First-principles data

C (carbon), two-dimensional crystal, -2% in-plane uniaxial strain perpendicular to the shortest lattice vector by PET-MAD-S 1.6 (machine-learned potential) -> elastic strain energy 9.955 meV per atom, uniaxial stress (tension positive) -6.202 N/m
ScTi3C4 (space group Cmmm), -3% biaxial strain in the (010) plane by GFN1-xTB (tight binding) -> elastic strain energy 26.75 meV per atom, mean in-plane normal stress in the tension-positive convention -15.38 GPa